First-principles data

| Formula | Symmetry | System | Method | Remark | Result | measured |
|---|---|---|---|---|---|---|
| Li<sub>2</sub>O (lithium oxide) | Pnma | P = 8 GPa | HSE06+BSE | - | exciton binding energy (lowest direct state) 1.052 eV; E<sub>X</sub> (lowest bright state) 7.345 eV; index of refraction at 589 nm (excitons included) 1.784 | Li2O (antifluorite (C1), Fm-3m) at ambient pressure: refractive index 1.644 (at 589 nm) |
| V2Ti2O7 | C2/m | - | DFT-r2SCAN | - | highest spin magnetic moment among all atomic sites 1.842 μ_B | - |
| ScHf<sub>2</sub>Fe<sub>9</sub> | R-3m | -3% strain applied along the [0001] axis | DFT-PBEsol | - | a-axis lattice constant 4.837 Å; lattice constant c 22.65 Å; crystal density 9.820 g/cm3; ⟨d<sub>NN</sub>⟩ 2.452 Å; shortest Hf–neighbor distance in the first coordination shell 2.749 Å; maximum distance from Hf to its first-shell neighbors 3.201 Å | - |
| CaAl<sub>2</sub>ZrO<sub>6</sub> | R32 | - | SevenNet-l3i5+D3(BJ) (machine-learned potential) | - | lowest optical phonon frequency at Γ (imaginary shown as negative) -183.3 cm⁻¹ | - |
| Ti<sub>2</sub>TaCr | P4/mmm | - | MACE-MPA-0 (machine-learned potential) | - | mean atomic volume 15.6 A^3/atom | - |
| HfSn<sub>4</sub>S<sub>4</sub>Se<sub>6</sub> | P3m1 | under biaxial strain of +1% in the (0001) plane | rev-vdW-DF2 | - | calculated band-gap energy 0.51 eV | - |
| Pt5Ni3 | Cmmm | no spin | DFT-PBEsol | - | a-axis lattice constant 7.366 Å; b-axis lattice constant 7.668 Å; lattice constant c 3.788 Å; crystal density 17.88 g/cm3; ⟨d<sub>NN</sub>⟩ 2.610 Å | - |
| Ba4SbAsBr2 | I-4m2 | on the lattice of Sr4SbAsBr2 | DFT-PBEsol | - | modulus of rigidity (Hill average) 19.18 GPa; Hill-averaged Young's modulus 51.03 GPa; elastic constant C<sub>11</sub> 146.6 GPa; elastic constant C<sub>12</sub> 14.53 GPa; elastic constant C<sub>13</sub> 11.89 GPa; elastic constant C<sub>33</sub> 92.28 GPa | - |
| GdAgS<sub>2</sub> | I4<sub>1</sub>md | - | DFT-HSE06 | doubtful: it includes the strain energy of another functional's geometry | formation enthalpy -1.46 eV atom⁻¹ | - |
| IrRh<sub>6</sub>Cd | P4/mmm | - | DFT-HSE06 | - | calculated band-gap energy 0.00 eV | - |
| Ba<sub>2</sub>HfO<sub>4</sub> | I4/mmm | under biaxial strain of +1% in the (110) plane | DFT-PBEsol | - | mean atomic volume 16.5 A^3/atom | - |
| Y<sub>4</sub>SeTe<sub>5</sub> | C2/m | under biaxial strain of +1.2% in the (010) plane | MACE-MPA-0 (machine-learned potential) | - | mean atomic volume 35.1 A^3/atom | - |
| NbCo<sub>2</sub>Ir | Fm-3m | cell parameters taken from NbCo<sub>2</sub>Al | PBEsol+DMFT | - | calculated band-gap energy 0.00 eV | - |
| CrCo<sub>3</sub>S<sub>4</sub> | P-43m | under biaxial strain of +2% in the (001) plane | DFT-r2SCAN | - | mean atomic volume 16.9 A^3/atom | - |
| Ti5Mo | P6/mmm | - | DFT-r2SCAN | - | mean atomic volume 16.6 A^3/atom | - |
| KRhSe<sub>2</sub> | R-3m | - | PET-OMAD-S (machine-learned potential) | - | mean atomic volume 22.1 A^3/atom | - |
| TaAg<sub>3</sub> | I4/mmm | cell parameters taken from TaPd<sub>3</sub> | DFT-r2SCAN | - | compression modulus 264 GPa | - |
| TiHfZrTaSe8 | Cm | at 4 GPa | optB88-vdW | - | density of states N(E) averaged over approximately E<sub>F</sub> ± 0.4 eV 0.358 states/eV per atom | - |
| MnAu<sub>2</sub> | I4/mmm | - | HISS | - | compression modulus 114 GPa | - |
| Lu<sub>2</sub>AsTe | P6<sub>3</sub>/mmc | - | MS0 | - | formation enthalpy -1.43 eV atom⁻¹ | - |
| Co2B | Fddd | spins ferromagnetic | DFT-r2SCAN | - | total magnetic moment per atom 0.91 μ_B/atom | Co2B (I4/mcm): saturation moment per atom 0.507 μB (printed per 3d atom) |
| CaLa2PbO6 | R-3 | - | DFT-PBEsol | - | lowest optical phonon frequency at Γ (imaginary shown as negative) 106.9 cm⁻¹; mean high-frequency relative permittivity 4.775; polarization-averaged long-wavelength refractive index 2.185; birefringence (n<sub>e</sub> − n<sub>o</sub>) -0.044 | - |
| Al<sub>5</sub>As<sub>4</sub>Bi | I-4 | - | QSGW | - | calculated direct gap E<sub>g</sub>,dir 2.379 eV | - |
| CuNCO | Cm | - | TASK | doubtful | average electron effective mass 1.97 mₑ | - |